First-principles data

When Fe diffusion via vacancies in zirconium (P63/mmc, no. 194) (replacing zirconium, with a zirconium-site vacancy as its partner) is calculated with PBEsol on r2SCAN geometries (remark: the same calculation in r2SCAN missed its lab check on differences between solutes), the activation energy for diffusion including vacancy formation, thermal equilibrium vacancies is 2.84 eV and the activation energy of diffusion at a fixed vacancy concentration is 0.66 eV.